Computed values

Crystal	Space group	Case	Theory	Remark	Zero-phonon energy for electron capture at a centre of charge +2 [eV]	d<sub>FC</sub> (electron capture, initial charge state +2) [eV]	avg. phonon energy (e⁻ capture at q = +2) [meV]	Lower bound on the electron–phonon coupling strength (Huang–Rhys S) for electron capture at defect charge +2	Classical CC-diagram barrier to nonradiative electron trapping by a defect of charge +2 [eV]	Luminescence peak if a centre of charge +2 captures an electron radiatively [eV]
rhombohedral lanthanum aluminium oxide	R-3c	point defect Co<sub>i</sub>	HSE06	a lower state may be missing; this method missed its lab check on levels	3.30	1.09	70	15.6	1.12	2.21